Computed values

According to DFT-HSE06, Ni at the Ge position (site 1 of 2) in Pd2Ge [P31m, #157] (sublattice concentration 1/9) has a substitution energy of 2.0 eV. At the DFT-PBEsol level, Ga at the Cd position (site 2 of 2) in Cd2MgTe3 [Cc, #9] (sublattice concentration 1/12) (remark: doubtful) shows a substitution energy of 0.9 eV.